r2SCAN+rVV10 predicts that Hf1 S4 Sn2 (20-3) in No. 12 has a specific surface energy of 0.2 J m⁻².
DFT-r2SCAN gives Ga1 La1 N2 in No. 152 a K_0 of 144 GPa.
DFT-r2SCAN predicts that Ge1 Mg1 Zn1 in No. 129 has a cell volume per atom of 18 A^3/atom.
DFT-PBEsol gives ThSi2-type YSi2 in I41/amd a modulus of elasticity in shear of 24 GPa and an elastic modulus (E) of 67 GPa.
DFT-PBEsol predicts that Ag1 Nb3 Ru3 Te8 in No. 146 has an E_f of -0.3 eV atom⁻¹.
r2SCAN+rVV10 predicts that Ni2 Sn3 Ti3 in No. 156 has a cell volume per atom of 18 A^3/atom.
r2SCAN+U gives F6 Li1 Mo1 Sn1 in No. 163 a K_0 of 60 GPa.
r2SCAN+rVV10 predicts that CdSbAs in I212121 (temperature: 300) has a largest eigenvalue of κ_lat (r2SCAN, phonon BTE, T = 300 K) of 3.44 W/m-K, an isotope-pure κ_ph at T = 300 K, averaged over directions (BTE, r2SCAN) of 2.60 W/m-K, a four-phonon contribution to the total scattering rate of heat-carrying phonons at 300 K (BTE, r2SCAN) of 12.0 %, a phonon mean free path at 50% cumulative lattice thermal conductivity at 300 K (BTE, r2SCAN) of 68.7 nm, a lattice thermal conductivity κ_a at 300 K from r2SCAN BTE calculations of 1.82 W/m-K and a κ_ph(300 K) parallel to b from the Peierls–Boltzmann equation at the r²SCAN level of 2.51 W/m-K.
DFT-r2SCAN gives B2 Nb1 Ta2 (021) in No. 65 a work function Φ of 4.5 eV.
DFT-r2SCAN predicts that rock-salt ZrN in Fm-3m has a density of 7.25 g cm⁻³, an E_hull (compound itself excluded from the hull) of 16 meV/atom, an energy of cohesion of 7.18 eV atom⁻¹ and a density of states at the Fermi level of 0.32 per eV per atom. As measured, it has a density of 7.09 g/cm³ (cubic, 298 K) and a cohesive energy of 7.25 eV per atom (NaCl type).
HSE06+D3 gives BF3 in Cmcm a computed minimum direct energy gap of 10.65 eV, a density of 1.85 g cm⁻³ and an E_hull (compound itself excluded from the hull) of 15 meV/atom. When BF3 (phase not stated) is measured, the density is 1.87 g/cm³ (143 K, solid, relative density).
DFT-r2SCAN predicts that the (112) surface of Tb4Hf3O12 in P-1 (remark: 4f levels left out) has an ionization potential (IP) of 6.2 eV.